Compound & Case & Method & Remark & Vibrational frequency of B in the fixed host (lowest of three modes) [cm⁻¹] & Vibrational frequency of B in the fixed host (middle of three modes) [cm⁻¹] & Vibrational frequency of B in the fixed host (highest of three modes) [cm⁻¹] \\
\hline
one boron atom introduced into the amorphous MoN structure & in one cell, at the most stable site, with nearby atoms N 1.46, N 1.50, Mo 2.30, Mo 2.41, Mo 2.48, Mo 2.51, Mo 2.56, Mo 2.61 Å away & r²SCAN & a learned potential made the glass & 397 & 603 & 927 \\
atomic B on the Al-terminated θ-CuAl2(001) surface & 1.4 B atoms/nm², most stable site & rev-vdW-DF2 & - & 427 & 514 & 521 \\